Calculated properties

NiPdAuIn [F-43m]
functional: r2SCAN meta-GGA
imaginary part of the interband dielectric function at 0.5 eV: 33
imaginary part of the interband dielectric function at 0.75 eV: 11
imaginary part of the interband dielectric function at 1 eV: 16
imaginary part of the interband dielectric function at 1.25 eV: 15
imaginary part of the interband dielectric function at 1.5 eV: 13
imaginary part of the interband dielectric function at 2 eV: 16

Ca2MgSn5 [Pbam]
functional: r2SCAN meta-GGA
imaginary part of the interband dielectric function at 3 eV: 7.0
imaginary part of the interband dielectric function at 5 eV: 5.3

MgTiPd14 [P4/mmm]
functional: r2SCAN meta-GGA
imaginary part of the interband dielectric function at 0.5 eV: 91
imaginary part of the interband dielectric function at 0.75 eV: 64
imaginary part of the interband dielectric function at 1 eV: 55
imaginary part of the interband dielectric function at 1.25 eV: 40
imaginary part of the interband dielectric function at 1.5 eV: 38
imaginary part of the interband dielectric function at 2 eV: 26

BaTl4 [C2/m]
functional: r2SCAN meta-GGA
imaginary part of the interband dielectric function at 3 eV: 11
imaginary part of the interband dielectric function at 5 eV: 3.3

NbPd6Ag5 [Cmmm]
functional: r2SCAN meta-GGA
imaginary part of the interband dielectric function at 3 eV: 13
imaginary part of the interband dielectric function at 5 eV: 5.1

HfZrNiCu [Amm2]
functional: r2SCAN meta-GGA
imaginary part of the interband dielectric function at 3 eV: 14
imaginary part of the interband dielectric function at 5 eV: 9.1

BaAuBi [I41md]
functional: r2SCAN+rVV10
imaginary part of the interband dielectric function at 0.5 eV: 10
imaginary part of the interband dielectric function at 0.75 eV: 12
imaginary part of the interband dielectric function at 1 eV: 15
imaginary part of the interband dielectric function at 1.25 eV: 12
imaginary part of the interband dielectric function at 1.5 eV: 18
imaginary part of the interband dielectric function at 2 eV: 17

Y3Mg3IrPt2 [P-62m]
functional: r2SCAN meta-GGA
imaginary part of the interband dielectric function at 3 eV: 12
imaginary part of the interband dielectric function at 5 eV: 5.6

Pt6AuSn [P4/mmm]
functional: r2SCAN meta-GGA
imaginary part of the interband dielectric function at 3 eV: 14
imaginary part of the interband dielectric function at 5 eV: 6.1

Mg6Pd16Si7 [Fm-3m]
functional: r2SCAN meta-GGA
imaginary part of the interband dielectric function at 0.5 eV: 100
imaginary part of the interband dielectric function at 0.75 eV: 63
imaginary part of the interband dielectric function at 1 eV: 60
imaginary part of the interband dielectric function at 1.25 eV: 30
imaginary part of the interband dielectric function at 1.5 eV: 23
imaginary part of the interband dielectric function at 2 eV: 15

Sc2ZrAg [Imm2]
functional: r2SCAN meta-GGA
imaginary part of the interband dielectric function at 0.5 eV: 99
imaginary part of the interband dielectric function at 0.75 eV: 59
imaginary part of the interband dielectric function at 1 eV: 37
imaginary part of the interband dielectric function at 1.25 eV: 24
imaginary part of the interband dielectric function at 1.5 eV: 20
imaginary part of the interband dielectric function at 2 eV: 20

PtSi [R-3m]
functional: r2SCAN meta-GGA
imaginary part of the interband dielectric function at 0.5 eV: 18
imaginary part of the interband dielectric function at 0.75 eV: 23
imaginary part of the interband dielectric function at 1 eV: 20
imaginary part of the interband dielectric function at 1.25 eV: 18
imaginary part of the interband dielectric function at 1.5 eV: 17
imaginary part of the interband dielectric function at 2 eV: 14

Ti3Se3S [P63/m]
functional: r2SCAN meta-GGA
imaginary part of the interband dielectric function at 3 eV: 5.8
imaginary part of the interband dielectric function at 5 eV: 7.4

Sc2Pd9Ag [P4/mmm]
functional: r2SCAN meta-GGA
imaginary part of the interband dielectric function at 3 eV: 13
imaginary part of the interband dielectric function at 5 eV: 6.5

Cu2Se3S [Pm]
functional: r2SCAN meta-GGA
imaginary part of the interband dielectric function at 0.5 eV: 17
imaginary part of the interband dielectric function at 0.75 eV: 17
imaginary part of the interband dielectric function at 1 eV: 11
imaginary part of the interband dielectric function at 1.25 eV: 6.1
imaginary part of the interband dielectric function at 1.5 eV: 4.2
imaginary part of the interband dielectric function at 2 eV: 3.9

CuGeSiP3 [Cm]
functional: r2SCAN meta-GGA
imaginary part of the interband dielectric function at 0.5 eV: 0.91
imaginary part of the interband dielectric function at 0.75 eV: 0.90
imaginary part of the interband dielectric function at 1 eV: 1.7
imaginary part of the interband dielectric function at 1.25 eV: 1.6
imaginary part of the interband dielectric function at 1.5 eV: 1.8
imaginary part of the interband dielectric function at 2 eV: 4.6